Q: What does r²SCAN+rVV10 give for the etch step (*O)3SiH + H2O(g) → (*O)3Si(OH) + H2(g) (H2O replacing H) on α-cristobalite SiO2(101) with 4.9 Si-H per nm² (computational cell spanning 1.63 nm² in the surface plane)?
A: The equilibrium length of the product's new Si-O bond is 1.62 Å.